Calculated properties

When the point defect Mo_i in ordered In0.25Al0.75P (P-43m) (alloy with ordered site occupancies) is calculated with r2SCAN with HSE06 band edges (remark: a lower state may be missing; a further charge may be stable; a charge may not be stable), the max. stable charge state q is 3 e.